With HSE06, we obtain for a sheet of Hf2Pt2SeS7 (remark: doubtful: it includes the strain energy of another functional's geometry) an energy of mixing from HfPtSe4 and HfPtS4 as such sheets of -18.14 meV/atom.
Calculations on a sheet of Hf2Pt2Se3S5 with LDA (remark: doubtful: it includes the strain energy of another functional's geometry) yield an energy of mixing from HfPtSe4 and HfPtS4 as such sheets of -19.67 meV/atom.